Simulation summary

Mg$_6$AgSb [Amm2] by LDA (remark: doubtful: it includes the strain energy of another functional's geometry) -> E$_f$ -0.10 eV/atom
WTaGeSi$_3$ [Cm] by AM05 (remark: doubtful: it includes the strain energy of another functional's geometry) -> E$_f$ -0.43 eV/atom
Cu$_2$ZnO$_4$ [I4$_1$/amd] by r²SCAN -> E$_f$ -0.89 eV/atom
Sn$_2$GeSiTe$_8$ [Pmmm] by PBEsol -> E$_f$ 0.20 eV/atom
SrZnS$_2$ [R$\bar{3}$m] by MACE-MPA-0 (machine-learned potential) -> E$_f$ -1.21 eV/atom
TlGaAs$_2$ [P4/mmm] by PBE (remark: doubtful: it includes the strain energy of another functional's geometry) -> E$_f$ 0.12 eV/atom
MgZnSc$_4$O$_8$ [F$\bar{4}$3m] by SevenNet-0 (machine-learned potential) -> E$_f$ -3.13 eV/atom
AsSbSeTe$_2$, freestanding sheet by PBE -> E$_f$ -0.11 eV/atom
Ge$_2$N$_2$O [Cmc2$_1$] by LDA (remark: doubtful: it includes the strain energy of another functional's geometry) -> E$_f$ -0.79 eV/atom
BiSbSeTe$_2$ [C2/m] by LDA -> E$_f$ -0.22 eV/atom
Cu$_2$MgSiO$_4$ [P$\bar{3}$m1] by PBEsol (remark: doubtful: it includes the strain energy of another functional's geometry) -> E$_f$ -1.37 eV/atom
CdBeSSe [P3m1] by PBE -> E$_f$ -0.57 eV/atom
Lu$_2$GaAlO$_6$ [R3] by PBE -> E$_f$ -2.90 eV/atom
HgZn$_2$SeTe$_2$ [P3m1] by r²SCAN -> E$_f$ -0.48 eV/atom
InYO$_3$ [P3m1] by r²SCAN (remark: doubtful: it includes the strain energy of another functional's geometry) -> E$_f$ -2.74 eV/atom
HfPdSe$_4$ [P2/m] by rev-vdW-DF2 -> E$_f$ -0.74 eV/atom